{"formula": "Ag2BaGeSSe3", "sg": "Cm", "xc": "r²SCAN", "remark": "doubtful: the cell and its end members may not have kept one structure", "alloy formation enthalpy from the I-42m parent compounds BaAg2GeS4 and BaAg2GeSe4 [meV/atom]": 4.081}